Simulation summary

optB88-vdW run on InPtRhSc (space group I-4m2, #119) (remark: doubtful: it includes the strain energy of another functional's geometry) finished: E_f = -0.90 eV per atom
DFT-HSE06 run on Ni3PdCu (space group Cmcm) (remark: doubtful) finished: E_f = -0.13 eV per atom
DFT-r2SCAN run on Ag2Ge4As5P (space group P1, #1) finished: E_f = 0.01 eV per atom
r²SCAN+rVV10 run on MnGeTe3 (space group R-3, #148), two-dimensional structure, 1 layer finished: E_f = -0.19 eV per atom
rSCAN run on Nb2NaKO6 (space group P4/mmm, #123) (remark: doubtful: it includes the strain energy of another functional's geometry) finished: E_f = -2.65 eV per atom
r²SCAN+SOC run on Rh3Ir (space group I4/mmm, #139) finished: E_f = -0.02 eV per atom
DFT-HSE06 run on HfLaSbO6 (space group P312, #149) finished: E_f = -2.89 eV per atom
DFT (LDA) run on ordered TiIn0.5Ga0.5 (space group P4/mmm, #123) (remark: doubtful: it includes the strain energy of another functional's geometry) finished: E_f = -0.39 eV per atom
DFT-PBEsol run on MgZrSb2 (space group P-3m1) finished: E_f = -0.53 eV per atom
DFT-HSE06 run on ScTeSe (space group Cmcm) finished: E_f = -1.42 eV per atom
DFT (LDA) run on SnAuPd4Cu2 (space group Amm2, #38) (remark: doubtful: it includes the strain energy of another functional's geometry) finished: E_f = -0.24 eV per atom
PET-OMAD-S (machine-learned potential) run on cotunnite PbCl2 (space group Pnma, #62) finished: E_f = -1.17 eV per atom [expt.: formation enthalpy -359.1 kJ/mol (C23, 298 K)]